Calculated properties

orthorhombic TiNbMo5 in Fmm2, No. 42, -0.5% [010] uniaxial strain by MACE-MPA-0 (machine-learned potential) => volume per atom 16.2 Å³/atom
tetragonal Bi2FeAlO6 in P4/mmm, No. 123 by r2SCAN => ΔEf -1.72 eV per atom
GeBr4 in I-42m, at 6 GPa by rVV10 => electron effective mass m* 0.58 m_e
tetragonal ordered Mo0.25W0.75Co2 in P-4m2, No. 115 by SevenNet-l3i5 (machine-learned potential) (remark: without LO-TO splitting) => highest-frequency Γ mode without LO–TO splitting 388 cm⁻¹